Calculated properties

Cl-doped In2O3 (Ia-3, 4.17% of O sites substituted, 1.9×10²¹ cm⁻³), neutral dopants in a periodic supercell, undoped r2SCAN lattice parameters, without SOC / LAK on r²SCAN geometries (remark: not checked against measurements) / Fermi level position with respect to the conduction band edge (E_F − E_c): 1.630 eV
dried amorphous SiO2 surface exposing strained Si sites (free OH density 1.4 nm⁻²), reaction Ge2H6 → GeH3* + GeH3* (opening one of the surface's Si-O bonds), lateral cell area: 1.45 nm² / HSE06-D3(BJ)//r²SCAN+rVV10 (remark: not checked against measurements; one patch of a glass that a learned potential made; the slab has a lower form) / energy of the adsorbed products relative to the separated reactants: -0.66 eV
amorphous-phase Ga2O3, O atom (bonded to 3 Ga; 2.56 Å from the defect) at an O vacancy holding two H (charge 0; as two H on metals; the missing O was bonded to 3 Ga; nearest metals Ga at 1.7 Å, Ga at 1.9 Å, Ga at 2.1 Å, Ga at 2.9 Å and Ga at 3.2 Å) / LAK on r²SCAN geometries (remark: such values missed their lab check; a learned potential made the glass) / ¹⁷O quadrupole coupling C_Q (eQV_zz/h): 6.43 MHz
Zn-Hf co-doped wurtzite AlN with 8.33% Zn and 8.33% Hf on the cation sites, (0001) film, +2% epitaxial strain, one Al40Zn4Hf4N48 SQS supercell / r²SCAN+rVV10 / N effective coordination number: 3.9 / mean bond distance of N to its bonded neighbours: 1.930 angstrom
cleavage of the Ge–O bond by HF in water for the GeF3-OSiH3 cluster model of oxidized SiGe, 3 added explicit waters, c(etchant) = 1 mol/L, along the associative path / r²SCAN-D4/SMD//B3LYP-D4 (remark: this method missed its lab check) / free energy of TS5 (Ge-O bond breaking) at 25 °C with respect to the separated reactants: -17.0 kJ/mol / free energy of the product complex with respect to the isolated reactants at 25 °C: -57.1 kJ/mol
HfZrO4 (HZO) in Cmmm, #65, interstitial zinc / r²SCAN / Bader charge of the Zn atom in charge state +2: 1.24 e
Si(100)-(2×1):H with one H per dimer atom, reaction Si-H* + SiCl4 → Si-SiCl3* + HCl, lateral cell area: 1.18 nm² / r²SCAN+rVV10 (remark: not checked against measurements; other bonds change too) / energy of the adsorbed products relative to the separated reactants: 0.30 eV / ΔE, separated reactants → separated products: 0.47 eV / by-product desorption energy: 0.17 eV
amorphous-phase InGaZnO4, O atom (of a hydroxyl; neighbours Ga at 1.97 Å (which has 5 O), In at 2.15 Å (6 O); H at 0.975 Å; 0.98 Å from the defect) at interstitial H (charge -1; as a hydroxyl; nearest metals Zn at 2.2 Å, Zn at 2.3 Å, Ga at 2.4 Å, In at 2.7 Å and In at 3.0 Å) / r²SCAN (remark: such values missed their lab check; a learned potential made the glass; it may ionize in a larger cell; metals trap two of the electrons, and in HSE06 such forms are almost never as stable as charge +1; includes a lasting rearrangement of the glass; the sign means little, as η is near 1) / ¹⁷O quadrupole coupling C_Q (eQV_zz/h): 5.54 MHz / electric-field-gradient (EFG) asymmetry η: 0.88
zinc-blende GaAs in F-43m, Sb on Ga's site, charge +2, no free-carrier scattering, 1e20 defects/cm³ / HSE06 (partly with r²SCAN force constants) + T-matrix and Boltzmann transport (remark: the same calculation in r2SCAN missed its lab check on dopants that give free carriers; the change in the bonds probably reaches beyond the atoms calculated; from a small supercell, whose images affect the defect strongly) / average mass-only phonon-defect scattering rate at 0.5 THz: 0.0061 ns⁻¹ / average mass-only phonon-defect scattering rate at 1 THz: 0.13 ns⁻¹ / average mass-only phonon-defect scattering rate at 1.5 THz: 1.4 ns⁻¹ / average mass-only phonon-defect scattering rate at 2 THz: 15 ns⁻¹ / average mass-only phonon-defect scattering rate at 3 THz: 11 ns⁻¹ / average mass-only phonon-defect scattering rate at 4 THz: 2.3 ns⁻¹
hydrogenated amorphous silicon carbide (SiC:H) with 42% H (modelled as Si40C44H60), reaction Si-H + HCl → Si-Cl + H2 of one molecule with one Si-H bond, at one 1.48 Å bond picked as typical, with the attacked Si bonded to H at 1.48, C at 1.92, C at 1.93 and C at 2.03 Å, and the leaving H to 1 Si, with the molecule beside it, before it reacts / r²SCAN+rVV10 (remark: the glass is a bond-switching model) / internuclear distance r between the attacked silicon and the leaving hydrogen: 1.49 angstrom / Si(attacked)–Cl(molecule) distance: 4.84 angstrom / Cl(molecule)–H(transferred) distance: 1.32 angstrom / separation between the leaving and transferred hydrogen atoms: 2.83 angstrom
reaction CH2NH* → CH2* + NH* on Ni-terminated δ-Ni2Si(100) (axes b < a < c) / harmonic transition-state theory on optB88-vdW//rev-vdW-DF2 (remark: the same calculation in rev-vdW-DF2 missed its lab check on barriers) / log₁₀ of the forward rate constant k_f (s⁻¹) at 200 °C: -0.6 / log₁₀ of the forward rate constant k_f (s⁻¹) at 300 °C: 1.9 / log₁₀ of the forward rate constant k_f (s⁻¹) at 400 °C: 3.6 / 300 °C reverse rate constant per site at unit coverages, log10(k/s⁻¹): 2.8 / log10 of the reaction probability per gas-surface collision at 300 °C: -3.4
amorphous Al2O3 with a surface fluorine density of 7.2 nm⁻², surface Al atom (bonded to F and 3 O; 1.6 Å below the adsorbate-free surface's top heavy atom) beside intact adsorbed HF, surface coverage 0.90 nm⁻² / r²SCAN on r²SCAN+rVV10 geometries (remark: one small patch, and a learned potential made the glass; the surface is metastable, as it has a lower form; at best metastable, as a reacted form is lower; a bond of the surface opens) / atoms-in-molecules (AIM) charge on Al in the ground state: 2.49 e / Al Bader charge (core-hole state, incl. hole charge): 2.95 e
reaction Rh(acac)(CO)2* → Rh(acac)(CO)* + CO* on Si-terminated MnP-type RhSi(011) (axes b < a < c), acac: acetylacetonate / optB88-vdW//rev-vdW-DF2 (remark: the same calculation in rev-vdW-DF2 missed its lab check; a lower path, on which other bonds change too, may exist) / activation energy (E_a) relative to the adsorbed reactant state: 0.89 eV / TS energy vs. gas-phase reactant: -2.04 eV
reaction Si(CH3)2(OC(CF3)(CHC(CF3)(O)))* → hfac* + Si(CH3)2* on Ru(0001), hfac: hexafluoroacetylacetonate / RPBE//rev-vdW-DF2 / activation energy (E_a) relative to the adsorbed reactant state: 0.37 eV
gas-phase reaction WO2(NH2)2 → WO2(NH2) + NH2 / r²SCAN-D4//PBE0-D3(BJ) (remark: not checked against measurements) / bond dissociation enthalpy (BDE) at 298 K: 407.8 kJ/mol
La-doped HfO2/SiO2 on Si(001), O atom (bonded to 2 Si at 1.63 to 1.67 Å with an angle of 135°; 3.5 Å from the defect's centre; 0.9 Å into the amorphous SiO2 from the Si/SiO2 interface at the channel's lower face) at a Si dangling bond (backed by three Si) (charge 0; spin moment 1 μB; 0.7 Å into the Si from the Si/SiO2 interface at the channel's lower face) in a stack / HSE (remark: one small model of the interface) / O IAO charge (ground state): -0.90 e
one C atom in Ir(100) (substitutional site, top surface layer), carbon relaxes away from the ideal site / r²SCAN+rVV10 on rescaled rev-vdW-DF2 geometries (remark: the same calculation in rev-vdW-DF2 missed its lab check on pure metals; the real surface reconstructs, unlike this one) / E_sub (C from CH4(g) − 2 H2(g), Ir to Ir(s)): 1.76 eV / E_seg (vs. equivalent site 3.8 Å deep, negative when this site is preferred): -2.86 eV
the third transition state in the aqueous cleavage of the Si-N bond of Si(NH2)3-NHSiH3 (a cluster model of silicon nitride) by HF2⁻ with NH4⁺, 3 further explicit waters, etchant at 1 mol/L, its parts already together, associative path; at this point: H transfer / B3LYP-D4/C-PCM / length of the Si–N bond to the leaving group: 2.029 angstrom / imag. freq. (abs. value): 1092 cm-1
loss of one H atom from adsorbed CHCCHC to the surface, forming CHCCC* and H*, on Al-terminated CuAl2(001) (θ phase) / rev-vdW-DF2 / carbon-hydrogen distance in the activated complex (bond being broken): 1.47 angstrom / TS imaginary mode frequency with a frozen slab (absolute value): 1186 cm-1 / net Bader charge on the adsorbate in the activated complex: -3.65 e / zero-point energy contribution to the forward activation barrier: -0.17 eV
gaseous Ni(O)H, name: hydridooxonickel / ωB97M-V//ωB97X-D3(BJ) (remark: a ground state's spin is unsure) / Ni 3d component of the MO emptied upon vertical ionization: 91 % / Ni 4s component of the MO emptied upon vertical ionization: 4 % / O 2p component of the MO emptied upon vertical ionization: 4 % / r_rms of the orbital vacated on vertical ionisation: 0.8 angstrom
gas-phase DEA reaction Se(SiH3)Cl + e⁻ → Se(SiH3) + Cl⁻ / CCSD(T)//ωB97X-D3(BJ) (remark: not checked against measurements) / 0 K thermochemical threshold energy: -1.02 eV
orthorhombic Pca2₁ HfO2, biaxial strain -1% in the (111) film plane, domain-wall-free switching along the path that swaps polar and spacer layers / r²SCAN+rVV10 / average anion displacement relative to the cations: 0.586 angstrom / effective charge per anion over the polarisation reversal path: -1.95 e
4H-SiC/SiO2 heterostructure formed on the polar faces (model no. 3), C dangling bond (backed by three Si, a C adatom on the hollow site) (charge -1; 0.4 Å into the amorphous SiO2 from the interface at the Si face (0001) of 4H-SiC; nearest its centre are C at 0.0 Å, Si at 1.9 Å and Si at 1.9 Å) in a stack / PBEsol on HSE06 geometries (remark: atoms' shifts narrowly missed their lab check; one small model of the interface) / initial-state O 1s binding energy shift due to the defect, for a single atom 3.6 Å from the defect centre: -0.48 eV / initial-state contribution to the defect-induced Si 2p binding-energy shift ΔE_B, averaged over 3 atoms at a distance of 3.7 Å from the defect center: -0.55 eV / initial-state contribution to the defect-induced C 1s binding-energy shift ΔE_B, averaged over 2 atoms at a distance of 3.8 Å from the defect center: -0.59 eV
the gas-phase dissociative electron attachment e⁻ + Ta(tBu)F4 → TaF4 + tBu⁻ / r²SCAN-D4//ωB97X-D3(BJ) (remark: not checked against measurements) / 0 K thermochemical threshold energy: 2.70 eV